Calculated properties

substitutional N at the O site in a-InGaZnO with In:Ga:Zn = 4:2:3, O site originally coordinated by Ga (1.85 Å) and two In (2.09 and 2.14 Å); HISS (remark: a learned potential made the glass; not checked against measurements, and a related check on crystals missed; a single hole may be bound too weakly; one site in one model; includes a lasting rearrangement of the glass); E_c − ε(0/1-) 0.50 eV; ε(0/1-) − E_v 2.65 eV
gas-phase reaction GaMe2(OPh) → GaMe2 + OPh; r2SCAN-D4//PBE0-D3(BJ) (remark: not checked against measurements); BDE at 298 K 322.6 kJ mol⁻¹
gas-phase dissociative ionization e⁻ + AlH2(NEtMe2) → AlH2 + NEtMe2⁺ + 2 e⁻; ωB97M-V//ωB97X-D3(BJ) (remark: not checked against measurements); thermochemical threshold E_th(0 K) 8.72 eV
one W atom on a substrate-free 1T-PtS2 single layer with an isolated S vacancy in the upper atomic plane of S, TS for passing through the sheet; r2SCAN+rVV10; ΔE_def(sheet) 0.35 eV
clean (100) surface of MgO, surface Mg atom (bonded to 3 O, and to F of the adsorbate; 0.6 Å above the adsorbate-free surface's top heavy atom) beside reacted F2 (split into 2 × F (on Mg)), areal coverage of 0.71 per square nanometer; HSE06 ΔSCF on r2SCAN+rVV10 geometries (remark: its lab check passed, but had no case like this; its calibration, in a metal, may not carry over; other products may be lower); Mg 2p3/2 binding energy (referenced to the vacuum level of the adsorbate-free surface, calibrated to one measured line) 54.47 eV
gas-phase dissociative electron attachment e⁻ + 4-MeOC6H4NH2 → C7H8NO (SMILES COc1ccc([NH])cc1) + H⁻, parent molecule: 4-methoxyaniline; B2GP-PLYP-D3(BJ)//ωB97X-D3(BJ) (remark: not checked against measurements; spin-contaminated); thermochemical threshold E_th(0 K) 3.31 eV
reaction MoO2Cl2(g) + 3/2 Si2H6(g) → Mo(s) + SiCl2(g) + 2 SiO(g) + 9/2 H2(g); ωB97M-V with measured sublimation enthalpies (remark: this method missed its lab check); ΔH_298K for the reaction 0.91 eV
bulk LiF (space group Fm-3m), etch reaction LiF(s) + 2 pyridine(g) → LiF(py)2(g) (py = pyridine); rev-vdW-DF2//r2SCAN+rVV10 (remark: only r2SCAN+rVV10 has a lab check's verdict); energy of the overall reaction per atom removed 1.05 eV
bare C54-TiSi2(001), reaction HfCp(NMe2)3 → Hf(C5H5)(NMe2)2* + NMe2* (HfCp(NMe2)3 = (cyclopentadienyl)tris(dimethylamido)hafnium), 1.57 nm² cell, gas at 10 Pa; transition-state theory on optB88-vdW//r2SCAN+rVV10 (remark: r2SCAN+rVV10 missed its lab check on sticking probabilities; a higher saddle may lie on the way; other bonds change too; the adsorbed molecule has a nearly broken bond; the slab has a lower form); k_B T² d ln k/dT for the reaction from the adsorbed state at 250 °C 0.10 eV; log10 of the rate constant from the adsorbed state in s⁻¹ at 250 °C 11.1; base-10 logarithm of the per-site forward rate in s⁻¹ at 250 °C, assuming no reverse reaction 4.1
aqueous conversion of [Ni(C2H3O3)(H2O)4]⁺ (octahedral, triplet, ligand bound by 1 alcohol OH and 1 carboxyl O, protonated at coordinated alcohol O) to [Ni(C2H3O3)(H2O)5]⁺ (octahedral, triplet, ligand bound by 1 carboxyl O, protonated at alcohol O), balanced by liquid water; ligand, in any protonation state: glycolate; r2SCAN-D4/SMD//B3LYP-D4 with no outer waters (remark: not checked against measurements); ΔG°(25 °C) -3.2 kJ mol⁻¹
m-zirconium(IV) oxide, carbon interstitial defect, at the lowest point of the migration energy curve; PBEsol (remark: a rival form or path lies close; not checked against measurements); trace of the relaxation volume tensor for q = +4, E_F at the VBM 15.3 Å3; relaxation volume in charge state +4 with the Fermi level at the conduction band minimum 19.2 Å3
atomic Br adsorbed on bare RuAl(110), coverage 1.00 per nm²; r2SCAN+rVV10; surface preparation energy (distortion to the adsorption geometry) 0.12 eV; adsorbate-surface interaction energy E_int at the adsorbed geometry -3.66 eV; non-local dispersion part of the adsorption energy -0.19 eV; adsorption-induced change in zero-point energy 0.02 eV; maximum harmonic frequency of the adsorbate 211 1/cm
gas-phase dissociation InMe(Me-amd)⁺ → InMe⁺ + Me-amd, Me-amd: N,N'-dimethylacetamidinato; ωB97M-V//ωB97X-D3(BJ) (remark: not checked against measurements); D(0 K) 3.96 eV
Cl/Ge(100)-(2×1) with Cl-Ge-Ge-Cl dimers, etch step (*Ge)2(*GeCl)GeCl + HF(g) → (*Ge)2GeClF + *GeHCl (HF breaking the Ge-Ge dimer bond), in-plane cell area of 1.28 nm²; transition-state theory on RPBE//r2SCAN+rVV10 (remark: r2SCAN+rVV10 missed its lab check on barriers); log₁₀ of the barrier-crossing rate (s⁻¹ per free site) from the gas phase at 25 °C and 1 Torr -26.7; log₁₀ of the barrier-crossing rate (s⁻¹ per free site) from the gas phase at 250 °C and 1 Torr -13.9; log₁₀ of the barrier-crossing rate (s⁻¹ per free site) from the gas phase at 600 °C and 1 Torr -7.1
gas-phase ligand exchange Nb((CH3)3CN)(N(CH3)2)3 + Al(CH3)3 → Nb((CH3)3CN)(N(CH3)2)2(CH3) + Al(N(CH3)2)(CH3)2; ωB97X-D3(BJ); Al-N bond length in the second product (bond formed by the reaction) 1.78 Å; BO_Mayer(Al–N) of the new bond in product 2 1.14; Hirshfeld charge at the Al center of the second product 0.57 e
adsorbed N(CH3)2 on the Si/Ti-terminated (0001) surface of Ti5Si3, A = 1.44 nm²; r2SCAN+rVV10//rev-vdW-DF2 (remark: not checked against measurements; run without spin, with rev-vdW-DF2's change with spin added); Ē_f per adsorbate (θ = 4.2 nm⁻², zero of energy: CH4(g), NH3(g), H2(g)) 0.88 eV